DFT results

LDA gives Cl (C2/m, No. 12) (remark: doubtful: it includes the strain energy of another functional's geometry) an energy relative to the P21/c structure of 23.61 meV/atom. LDA gives C6 N4 (Pm-3m, No. 221) (remark: doubtful: it includes the strain energy of another functional's geometry) an energy relative to the P21/c structure of -607.7 meV/atom. r²SCAN+D3(BJ) gives SmS2 (Pbcm) (remark: doubtful: it includes the strain energy of another functional's geometry) an energy relative to the P21/c structure of 155.2 meV/atom. RPA@r²SCAN gives BF2 (Fm-3m) an energy relative to the P21/c structure of 2467 meV/atom. rev-vdW-DF2 gives Se2 Sn1 (Pa-3, No. 205) an energy relative to the P21/c structure of 110.7 meV/atom.